LAK gives MgCd3Ir4Rh4Al4 (P-43m) (remark: doubtful: it includes the strain energy of another functional's geometry) an energy of mixing from MgIrRhAl and CdIrRhAl in the F-43m structure of 3.597 meV/atom.